Simulation summary

single Mg adatom on Si(100)-(2×1), with one OH and one H on each dimer, and every OH on the same side of the row
functional: r²SCAN+rVV10
remark: this method missed its lab check on metal adatoms
adsorption energy from the free atom, in one structure with a surface group's bond to H opened: -2.338 eV